{"compound": "orthorhombic ordered YSc0.5Ga0.5N2", "space_group": "Fmmm, orthorhombic", "method": "LMBJ", "orientationally averaged effective hole mass (harmonic average) [m₀]": 0.466}
{"compound": "orthorhombic AgH2OCl", "space_group": "Pmma, orthorhombic", "system": "(001)-plane biaxial strain: +1%", "method": "LDA", "remark": "doubtful", "orientationally averaged effective hole mass (harmonic average) [m₀]": 1.001}